Calculated properties

Cd4ZnHgTe6 [Pm] / LDA (remark: doubtful: the gap is so narrow that the bands may be inverted) / harmonic average of the effective mass of holes over crystal directions 0.060 m_0
GeSn3Si2N8 [Pm] / WC (remark: doubtful) / harmonic average of the effective mass of holes over crystal directions 1.546 m_0
Sc2InGaSi4O14 [C2] / r2SCAN / harmonic average of the effective mass of holes over crystal directions 2.401 m_0
Hf2SiGeO8 [P-1] / LDA / harmonic average of the effective mass of holes over crystal directions 1.962 m_0 / enthalpy of mixing ΔH_mix from the C2/m end members Si3GeO8 and Hf3GeO8 62.33 meV/atom
SiS2O6 [P21/c] / PBE (remark: doubtful) / harmonic average of the effective mass of holes over crystal directions 4.297 m_0
GaAlAsSb [Cm] / LDA / harmonic average of the effective mass of holes over crystal directions 0.080 m_0
ordered Sc0.6In0.4N [Immm] / PBEsol / harmonic average of the effective mass of holes over crystal directions 0.438 m_0
TaV2NbO10 [Amm2] / SCAN (remark: doubtful) / harmonic average of the effective mass of holes over crystal directions 1.745 m_0
Ge2SnSiO8 [Immm] / PBEsol / harmonic average of the effective mass of holes over crystal directions 1.322 m_0 / enthalpy of mixing ΔH_mix from the Cmmm end members GeSiO4 and GeSnO4 33.20 meV/atom
InGaAl2O6 [R3] / LDA (remark: doubtful) / harmonic average of the effective mass of holes over crystal directions 1.599 m_0
KNaNb2O6 (NKN) [R3] / PBEsol (remark: doubtful) / harmonic average of the effective mass of holes over crystal directions 1.690 m_0
HfZr2S4Se2 [Cm] / r2SCAN+D3(BJ) / harmonic average of the effective mass of holes over crystal directions 0.316 m_0 / enthalpy of mixing ΔH_mix from the C2/m end members Hf3S4Se2 and Zr3S4Se2 -0.552 meV/atom
ordered WTe1.5S0.5 [Cm] / rev-vdW-DF2 (remark: doubtful: two programs disagree under rev-vdW-DF2) / harmonic average of the effective mass of holes over crystal directions 1.499 m_0
Cd5S3Te2 [I-4m2] / PBE+D4 / harmonic average of the effective mass of holes over crystal directions 0.176 m_0
GaAlIn2O6 [Cm] / PBE (remark: doubtful) / harmonic average of the effective mass of holes over crystal directions 2.934 m_0
Y2ScInN4 [R-3m] / LDA / harmonic average of the effective mass of holes over crystal directions 0.551 m_0 / isotropic shear modulus μ (Hill approximation) 114.5 GPa / VRH-averaged elastic modulus E 287.0 GPa / C11 367.7 GPa / C12 115.5 GPa
MgZnSc3AlO8 [R3m] / PBEsol / harmonic average of the effective mass of holes over crystal directions 1.035 m_0 / enthalpy of mixing ΔH_mix from the F-43m end members MgZnAl4O8 and MgZnSc4O8 36.83 meV/atom
In2NCl [Pmn21] / PBE+D3(BJ) / harmonic average of the effective mass of holes over crystal directions 0.621 m_0
alpha-GeSe [Pnma], sheet, 2 layers / PBE (remark: doubtful) / harmonic average of the effective mass of holes over crystal directions 0.215 m_0
YScAl4N6 [Cm] / r2SCAN / harmonic average of the effective mass of holes over crystal directions 0.507 m_0 / enthalpy of mixing ΔH_mix from the C2/m end members YSc5N6 and YAl5N6 76.04 meV/atom
alpha-plumbous oxide / rev-vdW-DF2 / harmonic average of the effective mass of holes over crystal directions 3.061 m_0
InAlS3 [R32] / PBE+D2 / harmonic average of the effective mass of holes over crystal directions 0.668 m_0
Mg3Zn2CdS3Se3 [P31m] / PBEsol / harmonic average of the effective mass of holes over crystal directions 0.340 m_0 / isotropic shear modulus μ (Hill approximation) 19.26 GPa / VRH-averaged elastic modulus E 52.04 GPa / maximum phonon frequency at Γ (simulation cell) 341.5 cm⁻¹ / enthalpy of mixing ΔH_mix from the P3m1 end members MgZnSSe and MgCdSSe -4.806 meV/atom / Poisson's ratio from the Hill-averaged bulk and shear moduli 0.351
3R-MoS2 [R3m], sheet, 2 layers / r2SCAN+rVV10 / harmonic average of the effective mass of holes over crystal directions 0.928 m_0
GeSb2SeTe3 [R3m], sheet, 1 layer / rev-vdW-DF2 / harmonic average of the effective mass of holes over crystal directions 0.770 m_0
Cs4TlIn3I8 [P-3m1] / PBE / harmonic average of the effective mass of holes over crystal directions 1.553 m_0 / enthalpy of mixing ΔH_mix from the P-3m1 end members CsTlI2 and CsInI2 0.055 meV/atom / isotropic shear modulus μ (Hill approximation) 4.32 GPa / VRH-averaged elastic modulus E 11.59 GPa / C11 15.22 GPa / C12 10.47 GPa
In3Al2GaN6 [C2/m] / r2SCAN / harmonic average of the effective mass of holes over crystal directions 0.584 m_0 / isotropic shear modulus μ (Hill approximation) 129.5 GPa / VRH-averaged elastic modulus E 324.4 GPa / maximum phonon frequency at Γ (simulation cell) 622.2 cm⁻¹
1T-SnSSe, two-dimensional crystal, 4 ML / r2SCAN / harmonic average of the effective mass of holes over crystal directions 0.453 m_0
ordered GeS0.25Se0.75 [Pm] / LDA / harmonic average of the effective mass of holes over crystal directions 0.614 m_0
BN [P-6m2], sheet, 1 layer / r2SCAN+rVV10 / harmonic average of the effective mass of holes over crystal directions 0.653 m_0
ordered GeS0.5Se0.5 [Pmc21] / rev-vdW-DF2 / harmonic average of the effective mass of holes over crystal directions 0.442 m_0
In3Ga3Se5Te [Cm], two-dimensional crystal, 2 ML / r2SCAN+D3(BJ) / harmonic average of the effective mass of holes over crystal directions 3.551 m_0